Simulation summary

Si: the Si(001) surface with 1 Ga and 3 H added, structure 3bad0c / PBEsol / energy from the start: -0.40 eV